DFT (PBEsol) run on SrCd2Si2 (No. 139) finished: DOS near EF (about ±0.2 eV) = 0.290 states/eV per atom, unscreened plasma energy averaged over polarisation directions = 3.858 eV, unscreened plasma energy in the basal plane = 4.082 eV, Drude plasma frequency for light polarized along c = 3.365 eV, ρ × λ (directional average) = 26.11 10⁻¹⁶ Ω m², basal-plane resistivity scaling figure of merit (ρ0λ) = 24.82 10⁻¹⁶ Ω m²